Simulation summary

vdW-DF3-opt2 run on Nb3Te2Se4 (P1) finished: near-Fermi-level density of states (DOS, window half-width ≈ 0.4 eV) = 0.773 states/eV per atom
MS1 run on orthorhombic SrCuO2 finished: near-Fermi-level density of states (DOS, window half-width ≈ 0.4 eV) = 0.161 states/eV per atom
r²SCAN run on TiMn4Te4 (I4/m) (remark: doubtful) finished: near-Fermi-level density of states (DOS, window half-width ≈ 0.4 eV) = 0.653 states/eV per atom, degree of spin polarisation around E_F = -11.34 %, highest spin magnetic moment among all atomic sites = 3.443 μ_B
HSE run on Zr4Ti2NbN7 (R-3m), C-for-N substitution (CN) (site 3 of 4), 14.3% C substitution finished: near-Fermi-level density of states (DOS, window half-width ≈ 0.4 eV) = 0.286 states/eV per atom
HSE run on hP12-WB2 (P63/mmc) finished: near-Fermi-level density of states (DOS, window half-width ≈ 0.4 eV) = 0.229 states/eV per atom
r2SCAN-L run on IrAl3 (P63/mmc) finished: near-Fermi-level density of states (DOS, window half-width ≈ 0.4 eV) = 0.209 states/eV per atom
GGA-PBEsol run on ordered MgNi5As1.5P0.5 (C2) finished: near-Fermi-level density of states (DOS, window half-width ≈ 0.4 eV) = 0.608 states/eV per atom, maximum zone-centre phonon frequency ω_max of the modelled cell = 418.2 1/cm, alloy formation enthalpy from the Immm parent compounds MgNi5P2 and MgNi5As2 = 3.024 meV atom⁻¹
rev-vdW-DF2 run on ordered Zr0.5Ti0.5Se2 (P2/m) finished: near-Fermi-level density of states (DOS, window half-width ≈ 0.4 eV) = 0.277 states/eV per atom
r²SCAN run on Mg3Ag2Ga4Al2 (P-3m1) finished: near-Fermi-level density of states (DOS, window half-width ≈ 0.4 eV) = 0.249 states/eV per atom
rev-vdW-DF2 run on VWIrRh5 (Amm2) finished: near-Fermi-level density of states (DOS, window half-width ≈ 0.4 eV) = 0.671 states/eV per atom
r2SCAN+SOC run on Y6AlSb2 (P-62m), neutral Al-on-Sb antisite defect (AlSb), 27 atoms/cell finished: near-Fermi-level density of states (DOS, window half-width ≈ 0.4 eV) = 1.202 states/eV per atom
TPSS run on CaPd3Al2 (P6/mmm) (remark: doubtful) finished: near-Fermi-level density of states (DOS, window half-width ≈ 0.4 eV) = 0.290 states/eV per atom
HSE03 run on LaYP2 (P4/mmm), Ba substituting for Y, 1 in 8 finished: near-Fermi-level density of states (DOS, window half-width ≈ 0.4 eV) = 0.282 states/eV per atom
AM05 run on TaNb4VC3 (P3m1), neutral Ta-on-V antisite, 36-atom cell finished: near-Fermi-level density of states (DOS, window half-width ≈ 0.4 eV) = 0.497 states/eV per atom
GGA-PBEsol run on Hf3Zr4CN6 (P1) finished: near-Fermi-level density of states (DOS, window half-width ≈ 0.4 eV) = 0.289 states/eV per atom
r²SCAN run on MnAl12 (Im-3), Cr-for-Mn substitution (CrMn), 1/4 substitution finished: near-Fermi-level density of states (DOS, window half-width ≈ 0.4 eV) = 0.290 states/eV per atom
GGA-PBEsol run on gamma-Ti3O5, Si-for-Ti substitution (SiTi) (site 1 of 2), 1/12 substitution finished: near-Fermi-level density of states (DOS, window half-width ≈ 0.4 eV) = 0.627 states/eV per atom
HSE run on La4PdZn (P4/mcc) finished: near-Fermi-level density of states (DOS, window half-width ≈ 0.4 eV) = 0.987 states/eV per atom
GGA-PBEsol run on Pd14CuBi (Amm2) finished: near-Fermi-level density of states (DOS, window half-width ≈ 0.4 eV) = 1.338 states/eV per atom
r2SCAN+SOC run on A15 Mo3Ge, Sb-for-Ge substitution (SbGe), 1/8 substitution finished: near-Fermi-level density of states (DOS, window half-width ≈ 0.4 eV) = 0.492 states/eV per atom
LDA run on Mo5Cr3N8 (Pmm2) finished: near-Fermi-level density of states (DOS, window half-width ≈ 0.4 eV) = 0.573 states/eV per atom
GGA-PBEsol run on Ba2YPd3Sb4 (C222), Sn-for-Sb substitution (SnSb) (site 2 of 3), 1/12 substitution finished: near-Fermi-level density of states (DOS, window half-width ≈ 0.4 eV) = 0.388 states/eV per atom
r²SCAN run on Mg4Nb4Fe3RuNi4 (P-43m) finished: near-Fermi-level density of states (DOS, window half-width ≈ 0.4 eV) = 0.761 states/eV per atom, alloy formation enthalpy from the F-43m parent compounds MgNbRuNi and MgNbFeNi = 3.321 meV atom⁻¹
r2SCAN+SOC run on Pb2TiNbO6 (P4/mmm), Zr-for-Ti substitution (ZrTi), 1/4 substitution finished: near-Fermi-level density of states (DOS, window half-width ≈ 0.4 eV) = 0.354 states/eV per atom
SCAN+rVV10 run on Mg4Pd2Sn5 (P2/m), Sb substituting for Sn (site 2 of 3), 1 in 15 (remark: doubtful) finished: near-Fermi-level density of states (DOS, window half-width ≈ 0.4 eV) = 0.379 states/eV per atom
HSE run on YCu3Al2 (Cmcm), neutral Al-on-Y antisite defect (AlY), 24 atoms/cell finished: near-Fermi-level density of states (DOS, window half-width ≈ 0.4 eV) = 0.341 states/eV per atom
HSE run on Sc8SiAs3Te4 (R-3m), neutral As-on-Sc antisite defect (AsSc) (next to 3 As and 3 Te), 32 atoms/cell finished: near-Fermi-level density of states (DOS, window half-width ≈ 0.4 eV) = 0.300 states/eV per atom
r2SCAN+SOC run on Pt2PdAu9 (P4/mmm), neutral Au vacancy (site 1 of 4), 24-atom cell finished: near-Fermi-level density of states (DOS, window half-width ≈ 0.4 eV) = 0.457 states/eV per atom
r²SCAN run on WMoCuAl5 (P4/mmm) finished: near-Fermi-level density of states (DOS, window half-width ≈ 0.4 eV) = 0.128 states/eV per atom
HISS run on Ta4Ru (C2/m) finished: near-Fermi-level density of states (DOS, window half-width ≈ 0.4 eV) = 0.521 states/eV per atom
HSE run on Ba2ZnSi3 (Fmmm), Mg-for-Zn substitution (MgZn), 1/4 substitution finished: near-Fermi-level density of states (DOS, window half-width ≈ 0.4 eV) = 0.365 states/eV per atom
TM run on HfRe3S4Te4 (R3m), neutral Te-on-Re antisite defect (TeRe), 24 atoms/cell finished: near-Fermi-level density of states (DOS, window half-width ≈ 0.4 eV) = 0.458 states/eV per atom